According to PBE0-D3(BJ)/SMD//B3LYP-D4, F⁻ attack on a Si(OH)F2-OSiH3 cluster representing SiO2 with Si–O bond rupture in aqueous medium (4 extra explicit H2O, [etchant] = 1 M, associative pathway) (remark: this method missed its lab check) has a Gibbs energy of the fourth intermediate relative to the separated reactants (adduct, 25 °C) of 34.5 kJ/mol, a Gibbs energy of the fifth transition state relative to the separated reactants (Si-O breaks, 25 °C) of 34.9 kJ/mol and a Gibbs energy of the product complex relative to the separated reactants (25 °C) of -5.8 kJ/mol.
At the ωB97M-V/SMD//B3LYP-D4 level, the oxidation of the Ge-Sn bond in the GeSn cluster model GeH2(OH)-SnH3 by aqueous peracetic acid (microsolvated by 3 additional waters, 1 mol/L etchant, concerted oxidation) (remark: this method missed its lab check) shows a Gibbs energy of the transition state relative to the separated reactants (Ge-O forms, Sn-O forms, Ge-Sn breaks, O-O breaks and H transfer, 25 °C) of 114.2 kJ/mol.
At the HISS level, chlorine substituting for oxygen in amorphous indium gallium zinc oxide (In:Ga:Zn = 1:4:1) (at an O site with original bond lengths of 1.83 and 1.87 Å (Ga–O) and 2.25 Å (In–O)) (remark: a learned potential made the glass; not checked against measurements; one site in one model) shows a Fermi level, counted upwards from the conduction band minimum, at which the ion takes two electrons and parts into a neutral O vacancy and a distant ion (charge +1) of -0.29 eV.
According to PBEsol ΔSCF on r2SCAN+rVV10 geometries, a surface O atom (bonded to 4 Hf; 2.7 Å below the adsorbate-free surface's top heavy atom) beside intact adsorbed MoF6 on bare m-HfO2(001) surface (areal coverage of 0.95 per square nanometer) (remark: its lab check passed, but had no case like this; the surface is metastable, as it has a lower form; partly dissociated, with a bond stretched by over 18%; at best metastable, as a reacted form is lower; a bond of the surface opens) has a core-level O 1s binding energy (from the vacuum level of the adsorbate-free surface, calibrated to one measured line) of 536.20 eV and a core-level O 1s binding-energy shift (relative to the substrate's own line) of 0.02 eV.
At the DFT (PBEsol) level, the band of the symmetric C-H stretch of CH3 bonded to N (the higher in wavenumber of 2 such; 2 modes per cell) at the reacting site after the step Hf(NEtMe)4 → Hf(NEtMe)3* + NEtMe* on unpassivated Ge(100) reconstructed into asymmetric dimers with p(2×2) periodicity (lateral cell size 1.3 nm²) (remark: not checked against measurements; another conformer than in r2SCAN+rVV10; the product may have lower forms; rough, from few k-points) shows an infrared intensity (per cell, summed over both in-plane directions) of 110 km/mol.
According to PBE0-D3(BJ)/SMD//B3LYP-D4, Si(SiH3)3-Cl + OH⁻ (Si-Cl cleavage in water, cluster model of halogen-etched Si) (4 extra explicit H2O, [etchant] = 1 M, associative pathway) (remark: this method missed its lab check; no saddle was found, so a constrained structure stands in for it) has a Gibbs energy of the first transition state relative to the separated reactants (Si-O forms, 25 °C) of 34.7 kJ/mol.
At the PBEsol on HSE06 geometries level, Tc on Al's site in α-Al2O3 [R-3c] (charge -1, spin 1/2, about C3 symmetry, nucleus: Al with 6 O at 1.81 to 1.99 Å, 3.52 Å from the atom with the most spin, mean of 3 alike) (remark: the isotropic part lacks core polarization) shows an isotropic ²⁷Al hyperfine coupling a of -1.63 MHz and an axial ²⁷Al hyperfine coupling b (A∥ = a + 2b) of 0.39 MHz.
According to PBEsol ΔSCF on r2SCAN+rVV10 geometries, a surface Pt atom (bonded to H and 9 Pt; 0.1 Å above the adsorbate-free surface's top heavy atom; one of 3 alike) beside the adsorbed product of the step H2O → OH* + H* (H2O dissociates at a bond to H) on clean Pt(111) (areal coverage of 0.94 per square nanometer) (remark: the program warned about the relaxation's electronic state; the product may have lower forms) has a core-level Pt 4f7/2 binding energy (from the Fermi level, calibrated to one measured line) of 70.83 eV and a core-level Pt 4f7/2 binding-energy shift (relative to the substrate's own line) of -0.23 eV.
According to transition-state theory on RPBE//r2SCAN+rVV10, the etch step (*N)2SiF2 + ClF3(g) → (*N)SiF3 + *N(ClF2) (ClF3 breaking the Si-N back bond; once the site has reacted with 1 HF) on amorphous Si3N4 with 4.3 F and 4.3 NH per nm² (at the Si that starts bonded to F at 1.58, F at 1.58, N at 1.72 and N at 1.74 Å, whose 1.72 Å bond breaks, 1.16 nm² cell) (remark: r2SCAN+rVV10 missed its lab check on barriers; a lower path may exist; its edge-sharing tetrahedra may be unusually reactive; one patch of a glass that a learned potential made; one site of one small amorphous model; the surface is metastable, as it has a lower form) has a log10 of the rate of crossing the barrier in s⁻¹ (from the gas at 1 Torr, per free site, 25 °C) of -11.4, a log10 of the rate of crossing the barrier in s⁻¹ (from the gas at 1 Torr, per free site, 250 °C) of -5.4 and a log10 of the rate of crossing the barrier in s⁻¹ (from the gas at 1 Torr, per free site, 600 °C) of -2.0.
At the HISS level, interstitial N near the a-HfO2/a-In3GaZn2O8 interface (0.6 Å into the amorphous In3GaZn2O8 from interface 2, bonded to 2 O at charge +3, bonded to 2 Hf + 1 In + 1 O at charge -1) (remark: one site in one model; includes a wider rearrangement of the stack; not converged with the cell's size; the same calculation in HSE06 missed its lab check) shows a transition level above valence band of amorphous In3GaZn2O8 (+3/+2) of 1.65 eV.
At the DD-PBE0 on HSE06 geometries level, the Mg_In–F_i center in cubic In2O3 (charge -1, spin 1/2, on the In site with 6 O at a mean 2.18 Å, about C1 symmetry, nucleus: In with 6 O at 2.15 to 2.28 Å and 1 F at 2.16 Å, 2.18 Å from the atom with the most spin) (remark: a lower, rearranged state exists; the isotropic part lacks core polarization) shows an isotropic ¹¹⁵In hyperfine coupling a of -79.3 MHz and an axial ¹¹⁵In hyperfine coupling b (A∥ = a + 2b) of -1.63 MHz.
At the DD-PBE0 on HSE06 geometries level, the P_Si–Sc_Si center in 4H-SiC (4H polytype, charge +1, spin 1/2, on the quasi-cubic site of Si and the quasi-cubic site of Si, about C1 symmetry, nucleus: C with 4 Si at 1.87 to 1.90 Å, 2.81 Å from the atom with the most spin) shows an isotropic ¹³C hyperfine coupling a of 9.86 MHz, an axial ¹³C hyperfine coupling b (A∥ = a + 2b) of 7.17 MHz and a net spin on the atom (in its Voronoi cell) of 0.064 electrons.
At the hybrid DFT (HSE06) level, a W_i center in zinc-blende GaAs (charge +1, spin 1/2, about C3v symmetry, nucleus: Ga with 4 As at 2.40 to 2.59 Å and 1 W at 2.58 Å, 2.58 Å from the atom with the most spin, mean of 3 alike) (remark: the isotropic part lacks core polarization) shows a principal ⁶⁹Ga hyperfine value (smallest in size) of -49.6 MHz, a principal ⁶⁹Ga hyperfine value (middle in size) of -52.3 MHz and a principal ⁶⁹Ga hyperfine value (largest in size) of -56.4 MHz.
At the DFT (PBEsol) level, Va_Al-mediated Ga_Al diffusion in zinc-blende AlAs [F-43m, cubic] (path: the lowest for long-range travel, charge -3) (remark: a rival form or path lies close; not checked against measurements) shows a lowest principal value of the saddle's elastic dipole less the ground state's orientation average (positive if it expands the crystal) of -2.7 eV, a middle principal value of the saddle's elastic dipole less the ground state's orientation average (positive if it expands the crystal) of -0.9 eV and a highest principal value of the saddle's elastic dipole less the ground state's orientation average (positive if it expands the crystal) of 3.9 eV.
At the BEEF-vdW on rescaled rev-vdW-DF2 geometries level, outward migration of fluorine at W(110) (initial state: most stable site 2.15–4.3 Å deep, final state: most stable subsurface site down to 2.15 Å, moving atom: the most weakly adsorbed of 6 F per cell (10.5 nm⁻²), others remain adsorbed) (remark: not checked against measurements; the saddle leads to a state with another adatom moved; not the effective barrier, as the route passes a lower minimum that would trap the atom) shows an energy of the saddle point relative to the starting site (without zero-point energy) of 0.70 eV.
At the DFT (PBEsol) level, the band of the bend of CH bonded to two C and Hf (mixed with the C-C stretch of CH bonded to two C and Hf; the highest in wavenumber of 6 such; 4 modes per cell) at the reacting site before the step O-Hf(C5H5)2Cl* + H2O → O-Hf(C5H5)2(OH)* + HCl (earlier: HfCp2Cl2 binds at O-H and loses Cl as HCl) on α-cristobalite SiO2(101) with 4.9 single silanols per nm² (1.6 nm² cell) (remark: not checked against measurements; rough, from few k-points) shows an infrared intensity (per cell, summed over both in-plane directions) of 17 km/mol.
According to hybrid DFT (HSE06), an O dangling bond (backed by one Si) with added F near the interface of SiO2 on Si0.75Ge0.25(001) strained to Si (5.4 angstroms inside the SiO2 (amorphous) from interface 1) (remark: one site in one model; the site was built around H, so may be tight; a lower structure may be missing; the passivant doesn't stay bonded at the defect; the defect moves or rebonds away from this site; not checked against measurements) has a binding energy (positive if bound) relative to a free F atom (charge -1 before and after) of 2.34 eV, a binding energy (positive if bound) relative to a free F atom (Fermi level at the VBM of Si0.75Ge0.25) of 2.34 eV, a binding energy (positive if bound) relative to a free F atom (Fermi level at mid-gap of Si0.75Ge0.25) of 2.34 eV and a binding energy (positive if bound) relative to a free F atom (Fermi level at the CBM of Si0.75Ge0.25) of 2.34 eV.
At the harmonic transition-state theory on r2SCAN+rVV10//rev-vdW-DF2 level, adsorbed Si2H6 reacting with adsorbed I to give adsorbed SiH3SiH2 plus adsorbed HI on the Si-terminated (10-12) surface of NbSi2 precovered with 5.2 I per nm² (simulation cell of 1.53 nm² in the surface plane) (remark: the same calculation in rev-vdW-DF2 missed its lab check on clean surfaces' barriers; the surface itself rearranges; an adsorbed state may be short-lived; the barrier may be too high, as the path starts above the reactants' lowest state; the layer rearranges into a higher form than its reference, and a lower one may exist) shows a log10 of the forward rate constant in s⁻¹ (200 °C, per site at unit coverages) of -24.2, a log10 of the forward rate constant in s⁻¹ (300 °C, per site at unit coverages) of -17.9 and a log10 of the forward rate constant in s⁻¹ (400 °C, per site at unit coverages) of -13.4.
At the DFT (r2SCAN) level, an In atom (bonded to 5 O; to 6 O without the defect; 3.30 Å from the defect) at interstitial H (charge -1; as H on metal; nearest metals Zn at 1.7 Å, In at 2.2 Å, In at 2.4 Å, Zn at 3.1 Å and In at 3.1 Å) in amorphous In-Zn oxide (In:Zn = 5:1) (remark: not checked against measurements; a learned potential made the glass; usually not the lowest form at this charge; includes a lasting rearrangement of the glass; without the cell's charged background, about 0.2 eV higher per unit of positive charge; with the core hole its sign may differ) shows an initial-state In 1s binding-energy shift (relative to its element's mean in the defect-free film) of 0.19 eV and an initial-state In 1s binding-energy shift (relative to the same atom without the defect) of 0.25 eV.
According to HSE06-D3(BJ) on r2SCAN+rVV10 geometries, one Kr atom on free-standing graphene with a 16-atom hole (four rings, fused as in pyrene) whose 10 rim atoms are replaced by O (remark: r2SCAN+rVV10 missed its lab check on the few such cases measured) has an adsorption energy (in its physisorption well, negative if bound) of -0.122 eV.
According to TASK, a Si-site vacancy close to the SiO2/4H-SiC interface, model 4 with SiO2 on both polar faces (6.4 Å from the SiO2/4H-SiC(000-1) interface (C face, interface 2), on the SiC side, site bonded to 4 C) (remark: one site in one model; shallow levels aren't counted; the defect moves or rebonds away from this site) has a stable charge with the Fermi level at the VBM of 4H-SiC of 2 e and a stable charge with the Fermi level at the CBM of 4H-SiC of -4 e.
At the r2SCAN+rVV10 level, a shorted wurtzite-Al0.67Sc0.33N (0001) capacitor with W(110) as the lower and Al(111) as the upper electrode (8 cation planes thick, ordered alloy with zigzag chains of the rarer cation, bcc W and fcc Al strained to fit the film, abrupt single-domain model, polarized away from the top interface, at the interface that the polarization points away from) (remark: not checked against measurements; an electrode reconstructed) shows an areal density of contacts from the film's N to the electrode's Al of 10.9 per nm², a shortest length of contacts from the film's N to the electrode's Al of 1.92 Å, a mean length of contacts from the film's N to the electrode's Al of 1.94 Å, an areal density of contacts from the film's Sc to the electrode's Al of 14.5 per nm², a shortest length of contacts from the film's Sc to the electrode's Al of 2.94 Å and a mean length of contacts from the film's Sc to the electrode's Al of 3.25 Å.
According to hybrid DFT (HSE06), a Mg_i center in Al3GaP4 [P-43m, cubic] (atomically ordered alloy) (remark: a further charge may be stable; a lower state may be missing; this method missed its lab check) has a highest stable charge of 2 e and a lowest stable charge of 0.00 e.
At the DFT (r2SCAN) level, interstitial Mo in amorphous As2Se3 (q = +5, midgap Fermi level, mean over the most stable site in each supercell) (remark: not checked against measurements; a learned potential made the glass; the guest binds to a flaw of the glass in some cells) shows a solution energy (against bulk Mo) of 3.76 eV and a solution energy (against a free Mo atom) of -1.86 eV.